Q: What does r2SCAN give for a monoclinic In2AlGaP4(010) slab in Cm (10.1 Å film)?
A: The surface energy γ is 0.81 J m⁻².